{"formula": "Ga3Al3As3Sb2P", "sg": "P31m", "xc": "DFT-PBEsol", "volume [Å3/atom]": 24}
{"formula": "AuNiSn", "sg": "I4/mmm", "case": "(001) surface, 18.8 Å film", "xc": "DFT (LDA)", "near-Fermi-level density of states (DOS, window half-width ≈ 0.2 eV) [states/eV per atom]": 0.715}
{"formula": "hafnium titanate (HfTiO4)", "sg": "C2/m", "case": "(100) slab, slab thickness = 15.1 Å", "xc": "DFT (LDA)", "E_vac − E_CBM [eV]": 4.3}
{"formula": "Sb2S3", "sg": "Pnma", "case": "sheet, 1 layer", "xc": "r²SCAN+D3(BJ)", "remark": "doubtful: it includes the strain energy of another functional's geometry", "ΔEf [eV/atom]": -0.2}
{"formula": "SnSi5C6", "sg": "P31m", "case": "Al on the Si site (site 2 of 2), site fraction 1/15", "xc": "DFT-r2SCAN", "calculated largest gap near EF [eV]": 2.797, "calculated energy gap between occupied and unoccupied states [eV]": 0.000}
{"formula": "In2AlPAs2(010) surface", "sg": "Imm2", "case": "slab thickness = 6.2 Å", "xc": "HSE06@PBE", "IP [eV]": 5.4}
{"formula": "Al3As2Sb", "sg": "Imm2", "xc": "PBE0", "calculated band gap [eV]": 2.4}
{"formula": "Lu4P2S3", "sg": "P-6m2", "case": "Ge substituting for P (site 2 of 2), 1 in 6", "xc": "DFT-PBE", "energy of substitution [eV]": 1.2}
{"formula": "NbW2Mo2C5", "sg": "P3m1", "case": "Ti on the W site (site 2 of 2), site fraction 1/8", "xc": "r²SCAN+rVV10", "remark": "doubtful: it includes the strain energy of another functional's geometry", "energy of substitution [eV]": 0.4}
{"formula": "PtNi3Si4", "sg": "Pm", "xc": "DFT-r2SCAN", "lattice parameter along the a axis [Å]": 5.235, "length of lattice vector b [Å]": 3.401, "lattice parameter c [Å]": 5.719, "cell angle beta (conventional cell) [degrees]": 90.21}
{"formula": "MgZnO2", "sg": "R-3m", "case": "(11-20) surface, 4.5 Å film", "xc": "PBE0@PBE", "E_vac − E_CBM [eV]": 3.5}
{"formula": "As2Sb2SeTe5", "sg": "Pm", "case": "two-dimensional crystal, 1L", "xc": "PBE+D3(BJ)", "remark": "doubtful", "IP [eV]": 4.7}
{"formula": "tantalum phosphide (TaP)", "sg": "P-6m2", "case": "(11-20) slab, slab thickness = 6.6 Å", "xc": "DFT-PBE", "specific surface energy [J/m^2]": 2.5}
{"formula": "In4Te2SeS", "sg": "P3m1", "case": "Sb on the Se site, site fraction 1/4", "xc": "r²SCAN+D3(BJ)-ATM", "remark": "doubtful", "net spin magnetisation per cell [μB]": 0.209, "maximum local spin moment [μB]": 0.039}
{"formula": "SnGeO4", "sg": "Cmmm", "case": "neutral Ge vacancy, 24-atom cell", "xc": "LAK", "net spin magnetisation per cell [μB]": 4, "maximum local spin moment [μB]": 0.525}
{"formula": "IrCo2Ni", "sg": "Pmmm", "xc": "CHGNet 0.3.0 (machine-learned potential)", "remark": "not the ground state", "volume [Å3/atom]": 12}
{"formula": "O3-NaTiO2(11-20) surface", "case": "slab thickness = 6.0 Å", "xc": "SevenNet-0 (machine-learned potential)", "specific surface energy [J/m^2]": 0.7}
{"formula": "Ba2AgSi3", "sg": "Fddd", "case": "Ga substituting for Si (site 2 of 2), 1 in 12", "xc": "PET-OMat-S (machine-learned potential)", "energy of substitution [eV]": 0.1}
{"formula": "AuGaAl", "sg": "F-43m", "xc": "PET-OMat-S (machine-learned potential)", "bulk elastic modulus [GPa]": 84}
{"formula": "Ba2CuHgS4", "sg": "P4/mmm", "case": "neutral Hg vacancy, supercell of 32 atoms", "xc": "r²SCAN+D3(BJ)", "remark": "doubtful", "near-Fermi-level density of states (DOS, window half-width ≈ 0.4 eV) [states/eV per atom]": 0.304}
{"formula": "zinc-blende ZnSe(110) surface", "sg": "F-43m", "case": "slab thickness = 11.8 Å", "xc": "DFT-PBE", "IP [eV]": 5.6, "experiment": "ionisation energy 6.82 eV ((110) face, photothreshold)"}
{"formula": "CdHgBeTe3", "sg": "P3m1", "xc": "SevenNet-l3i5+D3(BJ) (machine-learned potential)", "volume [Å3/atom]": 30}
{"formula": "WMo", "sg": "C2/m", "case": "neutral W vacancy (next to 2 Mo and 6 W), in the molybdenum-rich limit, using a cell of 24 atoms", "xc": "DFT-r2SCAN", "energy of formation [eV]": 3.5}
{"formula": "chalcopyrite Ga2PAs(110) surface", "case": "slab thickness = 13.7 Å", "xc": "DFT-PBEsol", "E_vac − E_CBM [eV]": 4.4}